Computed values

quartz (silicon dioxide) (P3_221, no. 154), Ge-S pair (Ge_Si–S_O), q = 0 by r²SCAN => Bader charge of O (one atom 5.3 Å from the defect's centre) -1.63 e
tantalum metal (Ta) (Im-3m, no. 229), substitutional Ru (Ta site) at the 1/2⟨111⟩ dislocation of edge character, dislocation with b = 1/2⟨111⟩ lying along ⟨112⟩ in the (110) slip plane, defect–image distance 8.0 Å along the line by GGA-PBEsol => distance from Ru to its nearest atom (in the bulk) 2.78 Å, Löwdin charge of Ru (in the bulk) 0.18 e